| compound | space group | case | theory | remark | result |
|---|---|---|---|---|---|
| rhombohedral NbAs6O12 | R-3 | - | vdW-DF2 | - | density of states within about 0.4 eV of the Fermi level 0.286 states/eV per atom |
| orthorhombic Fe3Mn | Pmma | +3% uniaxial strain along [100] | r2SCAN | - | density of states within about 0.2 eV of the Fermi level 0.732 states/eV per atom; spin polarisation near the Fermi level -61.11 %; largest spin moment on one atom 3.602 μB; energy relative to the unstrained cell 0.103 meV/atom; uniaxial stress, positive in tension -0.633 GPa |
| monoclinic Ni3Te4 | C2/m | - | PET-OMat-S (machine-learned potential) | - | volume 20.4 Å³ per atom |
| rhombohedral Ga2NiCo4Ru | R-3m | - | PBEsol | - | magnetic moment 0.85 μB per atom |
| rhombohedral Cu2Pt3Al2 | R3m | - | EAM (force field) | doubtful: it relaxed to a cell whose proportions differ from the given one's by over 8%; without LO-TO splitting | highest zone-center phonon 282 cm⁻¹ |
| trigonal Ir2SrO6 | P-31m | - | PBEsol | - | magnetic moment 0.14 μB per atom |
| monoclinic HgMg2Se2Te | Cm | - | WC | doubtful | hole mass (harmonic mean over directions) 0.304 m_e |
| Rh2Cu4Al9 | P-3m1 | - | SevenNet-0 (machine-learned potential) | without LO-TO splitting | highest zone-center phonon 331 cm⁻¹ |
| orthorhombic MgSrSi | Pnma | -1% uniaxial strain along [100] | r2SCAN | - | energy relative to the unstrained cell 0.822 meV/atom; uniaxial stress, positive in tension -1.004 GPa |
| monoclinic SnZnMgO4 | Cm | - | r2SCAN | - | median energy of the optical transitions 9.694 eV |
| tetragonal PdIrGe | P4/nmm | +1% biaxial strain in the (100) plane | r2SCAN | - | lattice constant c 6.310 Å; density 12.91 g/cm³; mean distance to the nearest neighbour 2.419 Å; shortest distance from Ir to its first shell of neighbours 2.467 Å; longest distance from Ir to its first shell of neighbours 3.103 Å; strain normal to the (100) plane -1.177 % |
| monoclinic C2H6Cd | P21/c | - | LDA | doubtful: it includes the strain energy of another functional's geometry | formation energy -0.10 eV per atom |
| monoclinic AlGaBSb3 | Cm | - | HSE06 | - | volume 25.0 Å³ per atom |
| rhombohedral AuPd2W | R-3m | - | WC | - | density of states within about 0.2 eV of the Fermi level 0.821 states/eV per atom; mean Fermi velocity 4.657 10⁵ m/s |
| tetragonal Mo5Mn4V | P4/mmm | - | PBEsol | - | bulk modulus 278 GPa |
| monoclinic C2Cl3N | P21/c | at 1.5 GPa | r²SCAN+rVV10+SOC | - | hole mass (harmonic mean over directions) 2.677 m_e |
| monoclinic MoBa3O6 | C2/m | +2.25% shear strain between [100] and [010] | PBEsol | - | calculated smallest direct gap 2.396 eV |
| tetragonal CuPd2Al | P4/mmm | - | r2SCAN | - | bulk modulus 176 GPa |
| Ti5Mo2 | I4/mmm | - | HISS | - | calculated band gap 0.00 eV |
| orthorhombic Mn2MgSeTe2 | Immm | - | WC | not the ground state | calculated band gap 0.00 eV |
| BaSrPbF6 | Imm2 | +2% uniaxial strain along [100], other dimensions held | HSE06 | - | calculated smallest direct gap 6.770 eV; energy relative to the unstrained cell 1.717 meV/atom; uniaxial stress, positive in tension 1.956 GPa |
| orthorhombic ZrAu3NaSe2S2 | Cmm2 | - | HSE06+BSE | - | median energy of the optical transitions 4.222 eV |
| fluorite-type purple gold | - | - | PBEsol | - | density of states within about 0.2 eV of the Fermi level 0.303 states/eV per atom; mean Fermi velocity 10.98 10⁵ m/s |
| tetragonal PbIrBa | P4/nmm | at 6 GPa | PBEsol | - | volume 25.5 Å³ per atom |